First-principles data

crystal, space group, method, result
CsAmSe2, "P6_3/mmc, #194", r2SCAN+rVV10, Am-site μ_spin magnitude (incl. SOC) 5.79 μ_B; total spin mag. moment incl. SO coupling 5.85 μB per formula unit
Ra2FeSbO6, "Fm-3m, #225", r2SCAN+U, Fe-site μ_spin magnitude (incl. SOC) 4.03 μ_B
NaCoPu2O8, "Cmmm, #65", r²SCAN, Co-site μ_spin magnitude (incl. SOC) 2.55 μ_B; Pu-site μ_spin magnitude (incl. SOC) 1.46 μ_B
Co2PaReO8, Cmmm, r2SCAN+U, Co-site μ_spin magnitude (incl. SOC) 2.59 μ_B